PBE0-D3(BJ)//ωB97X-D3(BJ) run on gas-phase dissociative ionization e⁻ + Mg(NEt2)(OH) → Mg(OH)⁺ + NEt2 + 2 e⁻ (remark: not checked against measurements) finished: thermochemical threshold energy at 0 K = 10.34 eV
HSE06+rVV10 on r2SCAN+rVV10 geometries run on single Ag atom on freestanding pristine monolayer 1T-ZrS2 (remark: not checked against measurements; may not be converged) finished: barrier to pass through the sheet from where it lands = 2.99 eV
transition-state theory on HSE06-D3(BJ)//r2SCAN+rVV10 run on a-Al2O3 with an OH site density of 7.2 sites/nm², reaction Mo(C6H6)2 → Mo(C6H6)* + C6H6 at a full inhibitor layer of acetic acid (bound by AcOH + OH* → C2H3O2* + H2O; 5.4 per nm²), less one molecule per cell,, cell footprint 1.11 nm², gas pressure set to 10 Pa (remark: not checked against measurements; a lower path may exist; a structure isn't fully relaxed; an unconfirmed saddle; one patch of a glass that a learned potential made; the reference layer relaxed to a lower form; the slab has a lower form; with estimated vibrations) finished: log10 of the reaction probability per collision (250 °C) = -23.0
rev-vdW-DF2 run on N2H4* → NH2NH* + H* on Cp-precovered Ru(0001) (1.9 Cp/nm²), lateral cell area: 1.59 nm² (remark: this method missed its lab check on clean surfaces' barriers) finished: activation barrier from the adsorbed reactant = 0.83 eV, reverse activation barrier from the separately adsorbed products = 1.65 eV
optB88-vdW//rev-vdW-DF2 run on the reaction CH2CCH* → CH2* + CHC* on Si-terminated IrSi(011) (axes b < a < c) (remark: the same calculation in rev-vdW-DF2 missed its lab check) finished: activation barrier from the adsorbed reactant = 1.28 eV
r²SCAN run on N on O's site in amorphous InGaZnO4, at an O site originally bonded to Ga at 1.85 Å, Ga at 1.86 Å, Zn at 2.11 Å, Fermi level at the conduction band minimum, against ½N2 and ½O2 (remark: a learned potential made the glass; not checked against measurements, and a related check on crystals missed; one site in one model; includes a lasting rearrangement of the glass) finished: formation energy (charge +1) = 5.12 eV
B3LYP-D4/C-PCM with 12 explicit outer waters run on aqueous [LaF3(OH)(H2O)3]⁻, capped trigonal prismatic, singlet finished: mean bond length from La to F = 2.418 Å, mean bond length from La to hydroxide = 2.491 Å, mean bond length from La to water = 2.707 Å, number of hydrogen bonds donated to the outer waters = 6, number of hydrogen bonds accepted from the outer waters = 11
TASK run on H_i point defect near the interface of a-HfO2 on a-InGa3Zn2O8, within amorphous InGa3Zn2O8, 3.3 Å off interface 2, attached to 1 O in charge state q = +1, to 1 O in charge state q = -1 (remark: one site in one model; a metastable level in HSE06; the glass itself may hold the carrier; includes a wider rearrangement of the stack; the H stays a proton, with its electrons on the stack's own atoms; not converged with the cell's size; a charge may be bound only by the small cell; the same calculation in HSE06 missed its lab check) finished: transition level above valence band of amorphous InGa3Zn2O8 (0/-1) = 2.26 eV
scalar-relativistic LDA run on free pair of neutral phosphorus and platinum atoms, lowest state found, referenced to the free atoms (remark: not checked against measurements) finished: interaction energy (0.25 Å apart) = 10794.9 eV, interaction energy (0.3 Å apart) = 6898.0 eV, interaction energy (0.35 Å apart) = 4630.6 eV, interaction energy (0.4 Å apart) = 3215.0 eV, interaction energy (0.45 Å apart) = 2277.0 eV, interaction energy (0.5 Å apart) = 1642.3 eV
rev-vdW-DF2//r2SCAN+rVV10 run on (110) surface of molybdenum carrying 0.9 F per nm² on the terrace, etch step *MoF4 + *F → MoF5(g) (the Mo is an adatom, and takes F from the terrace), A = 1.12 nm² per surface cell (remark: not checked against measurements) finished: activation barrier = 0.97 eV, reverse barrier (from the adsorbed products) = 0.03 eV
ωB97M-V/SMD//B3LYP-D4 with no outer waters run on aqueous complex formation ([Co(H2O)6]^2+ + C4H13N3 = [Co(C4H13N3)(H2O)3]^2+ + 3 H2O), ligand, in any protonation state: diethylenetriamine (remark: this method missed its lab check; the method's mean absolute error on like measurements is 8.1 log units) finished: log10 of the binding constant at 25 °C = 18.4, standard Gibbs energy of reaction at 25 °C = -105.1 kJ/mol
scalar-relativistic r2SCAN run on free pair of neutral magnesium and silicon atoms, lowest state found, referenced to the free atoms (remark: not checked against measurements) finished: interaction energy (1.4 Å apart) = 12.52 eV, interaction energy (1.5 Å apart) = 9.096 eV, interaction energy (1.6 Å apart) = 6.195 eV, interaction energy (1.8 Å apart) = 2.238 eV, interaction energy (2 Å apart) = 0.106 eV, interaction energy (2.2 Å apart) = -0.903 eV
ωB97M-V//ωB97X-D3(BJ) run on gaseous GeMe3(acac), name: (acetylacetonato)trimethylgermane (remark: not checked against measurements; the ion is at best metastable) finished: adiabatic electron affinity = -0.02 eV, anion vertical detachment energy = 0.56 eV
GGA-PBEsol run on wurtzite GaN doped with 8.33% Gd on the cation sites, (0001)-oriented film at +2% biaxial strain, single Ga44Gd4N48 special quasirandom structure (remark: the same calculation in r2SCAN+rVV10 missed its lab check) finished: optical permittivity perpendicular to c = 6.34, optical permittivity along c = 6.39
RPBE run on diffusion of the Si vacancy along the coincidence interface of tetragonal MoSi2(110) with TiN(001), matched at 6:12 surface cells, rotated by 1.7°, TiN strained by 2.7% and -3.8% (remark: the same calculation in r2SCAN missed its lab check; an idealized interface) finished: segregation energy from the same defect in bulk MoSi2 (negative if bound) = -1.74 eV
r2SCAN+rVV10 run on Y-substituted Al0.67Sc0.33N in the layered hexagonal phase, kept flat, with Y at 8.33% cation-site occupancy, ε_xx = ε_yy = +2% referred to the wurtzite phase's (0001) plane, one SQS realization, Al28Sc16Y4N48 finished: effective coordination number of N = 4.0, mean bond length of N = 1.988 Å